Calculated properties

1. ordered NbRhSb0.25As0.75 (#215): r²SCAN (remark: without LO-TO splitting) ω_max(Γ) 241 cm-1
2. CuAu2AgIn (#156): SevenNet-0 (machine-learned potential) (remark: without LO-TO splitting) ω_max(Γ) 173 cm-1
3. Pb2In2STe4 (#160), using the Pb2Bi2STe4 cell parameters: r2SCAN+rVV10 (remark: without LO-TO splitting) ω_max(Γ) 198 cm-1
4. Au2AgBi3In2 (#21): PBEsol (remark: without LO-TO splitting) ω_max(Γ) 118 cm-1
5. Ag3Cu (#25): PET-OMAD-S (machine-learned potential) (remark: without LO-TO splitting) ω_max(Γ) 199 cm-1
6. Au3Cu5 (Cmmm), -1.2% biaxial strain in the (001) plane: PBEsol (remark: without LO-TO splitting) ω_max(Γ) 220 cm-1
7. Rb2AuCuSe2 (#12), +2% strain along the [001] axis, no transverse cell relaxation: r²SCAN (remark: without LO-TO splitting) ω_max(Γ) 306 cm-1
8. Sr2PtO4 (#74): PET-MAD-S 1.6 (machine-learned potential) (remark: without LO-TO splitting) ω_max(Γ) 615 cm-1